First-principles data

With PBEsol, we obtain for Pd2Ni2GeSi3 (Pm) (+1.5% biaxial strain in the (001) plane) a largest Ge–ligand distance in the first coordination shell of 2.525 Å and an ε⊥ (normal to the (001) plane) of -1.659 %.